Calculated properties

With PBEsol+DMFT, we obtain for TaNb2Co9 (R-3m) a maximum PM-phase persistent d-shell moment of 0.244 μB, a largest instantaneous d-shell magnetic moment of 1.733 μB and a ratio of the quasiparticle effective mass to the band mass of 1.506.
With PET-OMat-S (machine-learned potential), we obtain for TaCrFe2Ir12 (Pmm2) (remark: not the ground state) a heat of formation of -0.24 eV per atom.
With DFT-HSE06, we obtain for La2Ir2Pt4Zn (C2/m) (remark: doubtful: it includes the strain energy of another functional's geometry) an energy relative to the composition-weighted average of La2Pt6Zn and La2Ir6Zn in their P-3m1 forms of 76.51 meV atom⁻¹.
Calculations on a Fe_Co center (site 3 of 4) in Co7Pd3 (P-6m2) (dopant: Fe, 14.3%) with DFT-PBEsol yield an average DOS within approximately ±0.4 eV of the Fermi level of 0.977 states/eV per atom, a spin polarisation of the electronic states near the Fermi level of -57.69 %, a cell spin magnetic moment of 13.84 μB and a largest on-site spin moment of 2.813 μB.
With DFT-HSE06, we obtain for O substituting for N in In5AlNP5 (P1) (1 in 4) (remark: doubtful: it includes the strain energy of another functional's geometry) a substitutional energy of -2.55 eV.
Calculations on La6NbO12 (R-3) with vdW-DF3-opt1 yield an average DOS within approximately ±0.4 eV of the Fermi level of 0.873 states/eV per atom.
With DFT-PBEsol, we obtain for a (110) slab of LaYAl2 (P4/mmm) (20.6 Å thick film) a γ_surf of 1.09 J/m^2.
Calculations on a 2D form of BSe (Fmm2) (4L) with HISS (remark: doubtful) yield a me* of 0.29 m_0.
Calculations on a Vac_O^0 center in MnPd2O6 (P-31m) (27 atoms per supercell, pure elements as reference) with DFT-r2SCAN (remark: doubtful: it includes the strain energy of another functional's geometry) yield an energy of formation of 2.04 eV.
With HSE06+D3(BJ), we obtain for a Br_I center (site 2 of 3) in ZrI2Cl (Amm2) (on 1 of 16 sublattice sites) (remark: doubtful) a theoretical maximum bandgap in the neighbourhood of the Fermi energy of 0.698 eV.
Calculations on a vanadium dopant on a Ta site in Ta4AlS8 (F-43m) (dopant: V, 25%) with vdW-DF3-opt1 yield an average DOS within approximately ±0.4 eV of the Fermi level of 0.472 states/eV per atom.
Calculations on an In_Pb center (site 1 of 2) in NaScPb2O6 (R3) (on 1 of 6 sublattice sites) with DFT (LDA) yield a cell spin magnetic moment of 1 μB and a largest on-site spin moment of 0.235 μB.
Calculations on Ba2TmCu3O6 (P4/mmm) with SevenNet-l3i5 (machine-learned potential) yield an elastic stiffness c44 of 22.12 GPa, a Poisson's ratio νH in the Hill approximation of 0.308, a longitudinal wave speed cL in a polycrystal of 4.628 km/s, a S-wave velocity of the polycrystalline material of 2.438 km/s and a Debye characteristic temperature from elastic data of 328.2 K.
Calculations on an Al_Ga center in Ga2Se2Te (I41md) (dopant: Al, 25%) with DFT-HSE06 yield a theoretical maximum bandgap in the neighbourhood of the Fermi energy of 2.627 eV and a theoretical highest occupied to lowest unoccupied eigenvalue gap of 2.627 eV.
Calculations on the (010) surface of Rh2CuAl8 (C2/m) (13.6 Å film) with r2SCAN+SOC yield an electron work function of 4.37 eV.
Calculations on a Vac_S^0 center (site 1 of 2) in AuSbS2 (P-1) (32 atoms per supercell, pure elements as reference) with r2SCAN+D3(BJ) yield an energy of formation of 1.59 eV.
Calculations on a (10-10) slab of Mn2Ge (P63/mmc) (3.6 Å thick film) with DFT (LDA) yield a magnetic moment per atom of 2.04 Bohr magnetons per atom.
With LAK, we obtain for a (11-20) slab of Al2NP (R3m) (5.2 Å thick film) an electron affinity of 4.09 eV.
Calculations on Ti5Pt (Cmmm) with DFT-r2SCAN yield a volume of 16.4 Å^3/atom.
With DFT-HSE06, we obtain for the (101) surface of LaIrSbO (P4/nmm) (7.6 Å film) an average DOS within approximately ±0.2 eV of the Fermi level of 0.169 states/eV per atom.
Calculations on a (11-20) slab of HfAuAl (P63/mmc) (4.4 Å thick film) with DFT-r2SCAN yield a γ_surf of 1.64 J/m^2.
With DFT-HSE06, we obtain for MnPdNiGa (I-4m2) (remark: doubtful: it relaxed to a cell whose proportions differ from the given one's by over 8%) an average DOS within approximately ±0.4 eV of the Fermi level of 0.256 states/eV per atom, a spin polarisation of the electronic states near the Fermi level of 2.13 % and a largest on-site spin moment of 4.261 μB.
With DFT-r2SCAN, we obtain for a (11-20)-oriented film of TaWC2 (thickness ≈ 7 Å, Ti substituted for the outermost Ta) an average DOS within approximately ±0.2 eV of the Fermi level of 0.344 states/eV per atom, a spin polarisation of the electronic states near the Fermi level of 14.30 % and a largest on-site spin moment of 0.175 μB.
With DFT-HSE06, we obtain for the (101) surface of La5In3 (I4/mcm) (8.3 Å film) an electron work function of 3.18 eV.